Calculated properties

r²SCAN+rVV10 predicts that La4SnAs2Te in P2/m has an absorption of a small sphere in water (400 to 700 nm) of 13 μm²/μm³ and an absorption of a small sphere in water (700 to 1350 nm) of 8.1 μm²/μm³. DFT-r2SCAN predicts that orthorhombic Ni2PRh in Cmcm has an absorption of a small sphere in water (400 to 700 nm) of 18 μm²/μm³ and an absorption of a small sphere in water (700 to 1350 nm) of 5.3 μm²/μm³. r²SCAN+rVV10 gives La4AsSe3 in Pm-3m an absorption of a small sphere in water (400 to 700 nm) of 16 μm²/μm³ and an absorption of a small sphere in water (700 to 1350 nm) of 27 μm²/μm³. r²SCAN+rVV10 gives tetragonal Ba2Pd4Sb3Sr in P-4m2 an absorption of a small sphere in water (400 to 700 nm) of 18 μm²/μm³ and an absorption of a small sphere in water (700 to 1350 nm) of 7.6 μm²/μm³. DFT-r2SCAN gives rhombohedral CaCuZn2 in R3m an absorption of a small sphere in water (400 to 700 nm) of 41 μm²/μm³ and an absorption of a small sphere in water (700 to 1350 nm) of 4.2 μm²/μm³. DFT-r2SCAN predicts that orthorhombic NNa3 in Pnma has an absorption of a small sphere in water (400 to 700 nm) of 18 μm²/μm³ and an absorption of a small sphere in water (700 to 1350 nm) of 6.2 μm²/μm³. DFT-r2SCAN gives orthorhombic B4ErV in Pbam an absorption of a small sphere in water (400 to 700 nm) of 14 μm²/μm³ and an absorption of a small sphere in water (700 to 1350 nm) of 5.0 μm²/μm³. DFT-r2SCAN gives orthorhombic Al2B2Ni3 in Cmmm an absorption of a small sphere in water (400 to 700 nm) of 17 μm²/μm³ and an absorption of a small sphere in water (700 to 1350 nm) of 8.2 μm²/μm³. DFT-r2SCAN predicts that orthorhombic GeIr6Zn5 in Cmmm has an absorption of a small sphere in water (400 to 700 nm) of 17 μm²/μm³ and an absorption of a small sphere in water (700 to 1350 nm) of 8.8 μm²/μm³. DFT-r2SCAN gives hexagonal CdDyGa in P-62m an absorption of a small sphere in water (400 to 700 nm) of 11 μm²/μm³ and an absorption of a small sphere in water (700 to 1350 nm) of 3.8 μm²/μm³. DFT-r2SCAN gives cubic Ca3Ir4Si4 in I-43m an absorption of a small sphere in water (400 to 700 nm) of 20 μm²/μm³ and an absorption of a small sphere in water (700 to 1350 nm) of 7.7 μm²/μm³. DFT-r2SCAN gives monoclinic Ca8MgPd2 in C2/m an absorption of a small sphere in water (400 to 700 nm) of 57 μm²/μm³ and an absorption of a small sphere in water (700 to 1350 nm) of 5.4 μm²/μm³. DFT-r2SCAN predicts that orthorhombic Au2In4Pr in Pnma has an absorption of a small sphere in water (400 to 700 nm) of 10 μm²/μm³ and an absorption of a small sphere in water (700 to 1350 nm) of 3.7 μm²/μm³. DFT-r2SCAN gives orthorhombic GaInSn2Sr3 in Imm2 an absorption of a small sphere in water (400 to 700 nm) of 12 μm²/μm³ and an absorption of a small sphere in water (700 to 1350 nm) of 4.4 μm²/μm³. DFT-r2SCAN gives tetragonal ordered Ba0.75Ca0.25Mg in P4/mmm an absorption of a small sphere in water (400 to 700 nm) of 30 μm²/μm³ and an absorption of a small sphere in water (700 to 1350 nm) of 10 μm²/μm³. DFT-r2SCAN predicts that orthorhombic AgCu6Pt5 in Cmmm has an absorption of a small sphere in water (400 to 700 nm) of 18 μm²/μm³ and an absorption of a small sphere in water (700 to 1350 nm) of 4.4 μm²/μm³. DFT-r2SCAN predicts that monoclinic C4Ca3Ru in C2/m has an absorption of a small sphere in water (400 to 700 nm) of 18 μm²/μm³ and an absorption of a small sphere in water (700 to 1350 nm) of 5.4 μm²/μm³. DFT-r2SCAN predicts that monoclinic Au6InY in C2/m has an absorption of a small sphere in water (400 to 700 nm) of 21 μm²/μm³ and an absorption of a small sphere in water (700 to 1350 nm) of 3.1 μm²/μm³. DFT-r2SCAN predicts that monoclinic In5Ir2Zr4 in P2/m has an absorption of a small sphere in water (400 to 700 nm) of 14 μm²/μm³ and an absorption of a small sphere in water (700 to 1350 nm) of 4.4 μm²/μm³. DFT-r2SCAN predicts that monoclinic Al5Ga2Sc4 in P2/m has an absorption of a small sphere in water (400 to 700 nm) of 14 μm²/μm³ and an absorption of a small sphere in water (700 to 1350 nm) of 6.4 μm²/μm³. DFT-r2SCAN gives monoclinic AgCaMg11 in C2/m an absorption of a small sphere in water (400 to 700 nm) of 9.6 μm²/μm³ and an absorption of a small sphere in water (700 to 1350 nm) of 2.4 μm²/μm³. DFT-r2SCAN gives Ti6Ga2C in P4/mmm an absorption of a small sphere in water (400 to 700 nm) of 13 μm²/μm³ and an absorption of a small sphere in water (700 to 1350 nm) of 5.0 μm²/μm³. DFT-r2SCAN predicts that In2Al in I4/mcm has an absorption of a small sphere in water (400 to 700 nm) of 3.6 μm²/μm³ and an absorption of a small sphere in water (700 to 1350 nm) of 0.98 μm²/μm³. DFT-r2SCAN predicts that tetragonal NbTa2W in P4/mmm has an absorption of a small sphere in water (400 to 700 nm) of 14 μm²/μm³ and an absorption of a small sphere in water (700 to 1350 nm) of 5.1 μm²/μm³. DFT-r2SCAN gives rhombohedral In2LaZn9 in R-3m an absorption of a small sphere in water (400 to 700 nm) of 8.2 μm²/μm³ and an absorption of a small sphere in water (700 to 1350 nm) of 2.1 μm²/μm³. DFT-r2SCAN predicts that rhombohedral PSU2 in R-3m has an absorption of a small sphere in water (400 to 700 nm) of 18 μm²/μm³ and an absorption of a small sphere in water (700 to 1350 nm) of 11 μm²/μm³. DFT-r2SCAN gives tetragonal AlCCo2Fe in P4/mmm an absorption of a small sphere in water (400 to 700 nm) of 18 μm²/μm³ and an absorption of a small sphere in water (700 to 1350 nm) of 4.8 μm²/μm³. DFT-r2SCAN gives Mg6Pd2Au in P-3m1 an absorption of a small sphere in water (400 to 700 nm) of 21 μm²/μm³ and an absorption of a small sphere in water (700 to 1350 nm) of 3.2 μm²/μm³. DFT-r2SCAN gives LaCo6Ge6 in P6/mmm an absorption of a small sphere in water (400 to 700 nm) of 12 μm²/μm³ and an absorption of a small sphere in water (700 to 1350 nm) of 3.9 μm²/μm³. r²SCAN+rVV10 gives Ba2CuAgP2 in P-6m2 an absorption of a small sphere in water (400 to 700 nm) of 12 μm²/μm³ and an absorption of a small sphere in water (700 to 1350 nm) of 0.82 μm²/μm³. DFT-r2SCAN predicts that cubic Hf2PdRu in Fm-3m has an absorption of a small sphere in water (400 to 700 nm) of 19 μm²/μm³ and an absorption of a small sphere in water (700 to 1350 nm) of 5.3 μm²/μm³. DFT-r2SCAN predicts that HfTiPt2 in Amm2 has an absorption of a small sphere in water (400 to 700 nm) of 15 μm²/μm³ and an absorption of a small sphere in water (700 to 1350 nm) of 4.6 μm²/μm³.